Simulation summary

Q: What does r2SCAN+rVV10 give for a parallel bilayer of MoS2 midway between AbA BcB and AbA CaC stacking (under a vertical pressure of 4 GPa, sites lettered from the bottom, anions in capitals) (remark: not checked against measurements)?
A: The GSFE (enthalpy) w.r.t. AbA BcB stacking is 35.89 meV per unit cell and the d_int (distance between the layers' facing atomic planes) is 2.867 Å.

Q: What does DFT (LDA) give for R-stacked 2L-WSe2 halfway along the sliding coordinate connecting the AbA BcB and AbA CaC states (under a vertical pressure of 0.5 GPa, sites lettered from the bottom, anions in capitals) (remark: not checked against measurements)?
A: The GSFE (enthalpy) w.r.t. AbA BcB stacking is 22.56 meV per unit cell and the d_int (distance between the layers' facing atomic planes) is 3.152 Å.